First-principles data

We ran DFT (r2SCAN) on mode I cleavage on (100) in tantalum nitride (space group Fm3̄m) (with a stepped cut in a cell of 3.11 × 6.22 Å) (remark: not checked against measurements; in r2SCAN the structure is unstable, or nearly so, even before it's strained; may depend on the slab's thickness; r2SCAN probably overstates the clean faces' magnetism; the clean faces are a reconstruction, which may need heat to form; the slab has begun to turn into another phase) and found that its relaxed work of separation W_sep for the lowest-energy structure found with r2SCAN (both surfaces combined) is 0.965 J/m2.